First-principles data

* clean distorted cubic-phase TaN(100), reaction [C4H12NSi]* + Ta(NMe2)5 → NMe2* + [C4H12NSi]Ta(NMe2)4* (Ta(NMe2)5 = pentakis(dimethylamido)tantalum) at a full inhibitor layer of bis(dimethylamino)dimethylsilane (bound by SiMe2(NMe2)2 → SiC4H12N* + C2H6N*; 1.3 per nm²), 1.54 nm² supercell, gas pressure 10 Pa: transition-state theory on optB88-vdW//r2SCAN+rVV10 (remark: not checked against measurements; from a constrained structure, not a true saddle; its electronic state is in doubt; the ideal slab's distortion is peculiar to this cell; with estimated vibrations) lg(k/s⁻¹) for the reaction starting from the adsorbed state, 250 °C -46.5
* amorphous SiO2 with 4.1 OH per nm², reaction O-[C3H9Si]* + Cu(hfac)2 → O-Cu(hfac)* + [C3H9Si]hfac (Cu(hfac)2 = bis(hexafluoroacetylacetonato)copper) at a full inhibitor layer of (dimethylamino)trimethylsilane (bound by SiMe3(NMe2) + H* → SiC3H9* + C2H7N; 2.8 per nm²), less one molecule per cell,, 1.45 nm² cell, gas at 10 Pa: transition-state theory on rev-vdW-DF2//r2SCAN+rVV10 (remark: not checked against measurements; from a constrained structure, not a true saddle; one patch of a glass that a learned potential made; the slab has a lower form; with estimated vibrations) lg(k/s⁻¹) for the reaction starting from the adsorbed state, 250 °C -10.0
* hydroxylated hexagonal La2O3(0001), with 10.0 OH per nm², reaction [C4H9S]* + HfCl4 → Cl* + [C4H9S]HfCl3 at a full inhibitor layer of butanethiol (bound by BuSH + OH* → C4H9S* + H2O; 5.8 per nm²), 1.20 nm² cell, gas at 10 Pa: transition-state theory on rev-vdW-DF2//r2SCAN+rVV10 (remark: not checked against measurements; a higher saddle may lie on the way; from a constrained structure, not a true saddle; other bonds change too; the slab has a lower form; the surface has many forms, and lower ones may exist; with estimated vibrations) lg(k/s⁻¹) for the reaction starting from the adsorbed state, 250 °C -13.6
* silicon (100)-(2×1) surface in which every dimer carries one OH group and one hydrogen atom (OH always on the same side of the row), reaction Si-H* + Ru(tmm)(CO)3 → Si-Ru(CO)3(tmm·H)* (Ru(tmm)(CO)3 = tricarbonyl(trimethylenemethane)ruthenium) at a full inhibitor layer of (dimethylamino)trimethylsilane (bound by SiMe3(NMe2) + H* → SiC3H9* + C2H7N; 3.4 per nm²), less one molecule per cell,, 1.18 nm² supercell, gas pressure 10 Pa: transition-state theory on optB88-vdW//r2SCAN+rVV10 (remark: not checked against measurements; its electronic state is in doubt; with estimated vibrations) lg(k/s⁻¹) for the reaction starting from the adsorbed state, 250 °C -15.2
* surface-hydroxylated (-111)-oriented monoclinic HfO2 carrying 2.3 terminally bound and 2.3 bridged OH per nm², reaction HfCp(NMe2)3 → Hf(C5H5)(NMe2)2* + NMe2* (HfCp(NMe2)3 = (cyclopentadienyl)tris(dimethylamido)hafnium), 1.31 nm² supercell, gas pressure 10 Pa: transition-state theory on HSE06-D3(BJ)//r2SCAN+rVV10 (remark: r2SCAN+rVV10 missed its lab check on sticking probabilities; with estimated vibrations) lg(k/s⁻¹) for the reaction starting from the adsorbed state, 250 °C 9.1
* Si0.5Ge0.5(100)-(2×1), with one H on each dimer atom, reaction GeCl4 → GeCl3* + Cl*, 1.22 nm² cell, gas at 10 Pa: transition-state theory on HSE06-D3(BJ)//r2SCAN+rVV10 (remark: r2SCAN+rVV10 missed its lab check on sticking probabilities; one random arrangement of the alloy; other bonds change too; with estimated vibrations) lg(k/s⁻¹) for the reaction starting from the adsorbed state, 250 °C -3.0
* wurtzite CoO(0001) with 5.7 bridging OH per nm² (a model of cobalt's native oxide), reaction O-H* + HfCp(NMe2)3 → O-Hf(NMe2)3* + CpH (HfCp(NMe2)3 = (cyclopentadienyl)tris(dimethylamido)hafnium), 1.40 nm² cell, gas at 10 Pa: transition-state theory on optB88-vdW//r2SCAN+rVV10 (remark: r2SCAN+rVV10 missed its lab check on sticking probabilities; a higher saddle may lie on the way; a lower path may exist; includes a rearrangement of the surface; this method nearly closes the oxide's gap; with estimated vibrations) lg(k/s⁻¹) for the reaction starting from the adsorbed state, 250 °C 5.6
* native oxide of tungsten, modeled as amorphous WO3 with 4.1 OH per nm², reaction O-H* + Ru(EtCp)(NC4H4) → O-Ru(NC4H4)* + EtCpH (Ru(EtCp)(NC4H4) = (ethylcyclopentadienyl)(pyrrolyl)ruthenium), 1.46 nm² supercell, gas pressure 10 Pa: transition-state theory on HSE06-D3(BJ)//r2SCAN+rVV10 (remark: r2SCAN+rVV10 missed its lab check on sticking probabilities; a lower path may exist; one patch of a glass that a learned potential made) lg(k/s⁻¹) for the reaction starting from the adsorbed state, 250 °C -2.2
* β-Si3N4(0001) with 6.0 OH and 6.0 NH per nm², carrying the product of O-H* + Ru(PhEt)(Et-chd) → O-Ru(PhEt)(Et-chd·H)*, reaction Ru(PhEt)(Et-chd·H)* + H2 → RuH(PhEt)(Et-chd·H)* + H* (with that H on an atom that held the fragment), 1.50 nm² supercell, gas pressure 10 Pa: transition-state theory on optB88-vdW//r2SCAN+rVV10 (remark: not checked against measurements; a lower path may exist; the slab has a lower form; with estimated vibrations) lg(k/s⁻¹) for the reaction starting from the adsorbed state, 250 °C 2.1
* bare Cu(111) slab, reaction [C4H9S]* + Hf(MeCp)2Me2 → Me* + [C4H9S]Hf(MeCp)2Me (Hf(MeCp)2Me2 = dimethylbis(methylcyclopentadienyl)hafnium) at a full inhibitor layer of butanethiol (bound by BuSH → C4H9S* + ½ H2; 6.1 per nm²), less one molecule per cell,, 1.48 nm² supercell, gas pressure 10 Pa: transition-state theory on rev-vdW-DF2//r2SCAN+rVV10 (remark: not checked against measurements; an inhibitor lifts off the surface, over an unknown barrier; from a constrained structure, not a true saddle; with estimated vibrations) lg(k/s⁻¹) for the reaction starting from the adsorbed state, 250 °C -26.5
* model native oxide of Mo: a-MoO3, 4.1 OH nm⁻², reaction MoCl5 → MoCl4* + Cl* at a full inhibitor layer of butylphosphonic acid (bound by BuPO3H2 + OH* → PC4H10O3* + H2O; 3.4 per nm²), 1.46 nm² supercell, gas pressure 10 Pa: transition-state theory on rev-vdW-DF2//r2SCAN+rVV10 (remark: not checked against measurements; a lower path may exist; a structure isn't fully relaxed; from a constrained structure, not a true saddle; may be too low, as electrons probably enter the slab's coarsely sampled conduction band; one patch of a glass that a learned potential made; with estimated vibrations) lg(k/s⁻¹) for the reaction starting from the adsorbed state, 400 °C 7.1
* disordered RuO2 layer on Ru(0001), with 3.8 OH per nm² (a model of ruthenium's native oxide), reaction Mo(NtBu)2(NMe2)2 → Mo(NtBu)2(NMe2)* + NMe2* (Mo(NtBu)2(NMe2)2 = bis(tert-butylimido)bis(dimethylamido)molybdenum), 1.57 nm² supercell, gas pressure 10 Pa: transition-state theory on optB88-vdW//r2SCAN+rVV10 (remark: r2SCAN+rVV10 missed its lab check on sticking probabilities; includes a change of the surface's moments; its electronic state is in doubt; one patch of a glass that a learned potential made; with estimated vibrations) lg(k/s⁻¹) for the reaction starting from the adsorbed state, 250 °C -4.9
* bare W(110) slab, reaction AlEt3 → C6H14Al* + H* (by C-H scission; AlEt3 = triethylaluminium) at a full inhibitor layer of aniline (bound by aniline → C6H6N* + ½ H2; 2.7 per nm²), 1.48 nm² supercell, gas pressure 10 Pa: transition-state theory on rev-vdW-DF2//r2SCAN+rVV10 (remark: not checked against measurements; an unconfirmed saddle; the inhibitors move aside, over an unknown barrier; with estimated vibrations) lg(k/s⁻¹) for the reaction starting from the adsorbed state, 250 °C -1.9
* bare Pt(111), reaction HfCp(NMe2)3 → Hf(NMe2)3* + C5H5* (HfCp(NMe2)3 = (cyclopentadienyl)tris(dimethylamido)hafnium), 1.07 nm² cell, gas at 10 Pa: transition-state theory on optB88-vdW//r2SCAN+rVV10 (remark: r2SCAN+rVV10 missed its lab check on sticking probabilities; a lower path may exist; crowded by its periodic images; its electronic state is in doubt; with estimated vibrations) lg(k/s⁻¹) for the reaction starting from the adsorbed state, 250 °C 3.4
* bare TiN(100) slab, reaction Ru(EtCp)(NC4H4) → Ru(EtCp)* + NC4H4* (Ru(EtCp)(NC4H4) = (ethylcyclopentadienyl)(pyrrolyl)ruthenium) at a full inhibitor layer of butanethiol (bound by BuSH → C4H9S* + ½ H2; 5.6 per nm²), less one molecule per cell,, 1.78 nm² supercell, gas pressure 10 Pa: transition-state theory on rev-vdW-DF2//r2SCAN+rVV10 (remark: not checked against measurements; from a constrained structure, not a true saddle; the reference layer relaxed to a lower form; with estimated vibrations) lg(k/s⁻¹) for the reaction starting from the adsorbed state, 250 °C -31.7
* amorphous Si2N2O slab bearing NH2 (1.7 nm⁻²), OH (3.4 nm⁻²) and NH (3.4 nm⁻²), reaction Mo(PhEt)2 → Mo(PhEt)* + PhEt (Mo(PhEt)2 = bis(ethylbenzene)molybdenum), 1.18 nm² supercell, gas pressure 10 Pa: transition-state theory on rev-vdW-DF2//r2SCAN+rVV10 (remark: this method missed its lab check on sticking probabilities; a lower path may exist; a spin crossing wasn't calculated; a structure isn't fully relaxed; crowded by its periodic images; its edge-sharing tetrahedra may be unusually reactive; one patch of a glass that a learned potential made; the products lie above the transition state; the saddle may be that of another motion; the slab has a lower form; with estimated vibrations) lg(k/s⁻¹) for the reaction starting from the adsorbed state, 250 °C -15.7
* bare NiAl(110) slab, reaction [C4H9S]* + MoCl5 → Cl* + [C4H9S]MoCl4 at a full inhibitor layer of butanethiol (bound by BuSH → C4H9S* + ½ H2; 6.5 per nm²), less one molecule per cell,, 0.92 nm² supercell, gas pressure 10 Pa: transition-state theory on optB88-vdW//r2SCAN+rVV10 (remark: not checked against measurements; a lower path may exist; each molecule is taken to wait as the bound ion; from a constrained structure, not a true saddle; the adsorbed precursor is ionized, so this holds only at about one per cell; the reference layer relaxed to a lower form; the top may be a constrained point on the way into the layer; with estimated vibrations) lg(k/s⁻¹) for the reaction starting from the adsorbed state, 400 °C -2.6
* bare Ru(0001) slab, reaction [C4H9S]* + Ta(NtBu)(NMe2)3 → NMe2* + [C4H9S]Ta(NtBu)(NMe2)2 (Ta(NtBu)(NMe2)3 = (tert-butylimido)tris(dimethylamido)tantalum) at a full inhibitor layer of butanethiol (bound by BuSH → C4H9S* + ½ H2; 5.7 per nm²), 1.57 nm² supercell, gas pressure 10 Pa: transition-state theory on optB88-vdW//r2SCAN+rVV10 (remark: not checked against measurements; a surface atom is drawn up, over an unknown barrier; from a constrained structure, not a true saddle; with estimated vibrations) lg(k/s⁻¹) for the reaction starting from the adsorbed state, 250 °C -74.1
* hydroxylated (0001) surface of wurtzite ZnO with 5.6 bridging OH groups per nm², reaction O-H* + Ru(dmbd)(CO)3 → O-Ru(CO)3(dmbd·H)* (Ru(dmbd)(CO)3 = tricarbonyl(2,3-dimethylbutadiene)ruthenium), 1.08 nm² supercell, gas pressure 10 Pa: transition-state theory on rev-vdW-DF2//r2SCAN+rVV10 (remark: this method missed its lab check on sticking probabilities; a lower path may exist; a lower, reacted state exists; the polar slab has an unscreened field; with estimated vibrations) lg(k/s⁻¹) for the reaction starting from the adsorbed state, 250 °C -3.7